Calculated properties

r2SCAN+rVV10 predicts that 1H-MoS₂ monolayer, free-standing, with two side-by-side S vacancies in the upper S plane and one Cs atom (landing site for approach from below) has a QTAIM charge of Cs of 0.90 e, a local magnetic moment on the Cs atom from Hirshfeld partitioning of 0.00 Bohr magnetons, a total spin magnetic moment of 1 Bohr magnetons and a r_min(Cs–S) of 3.38 Å. r2SCAN+rVV10 predicts that single Cs atom on free-standing graphene with a C monovacancy whose 3 edge atoms are substituted by N (where the adatom comes to rest) has a QTAIM charge of Cs of 0.88 e, a local magnetic moment on the Cs atom from Hirshfeld partitioning of 0.00 Bohr magnetons, a total spin magnetic moment of 0 Bohr magnetons and a r_min(Cs–N) of 2.86 Å.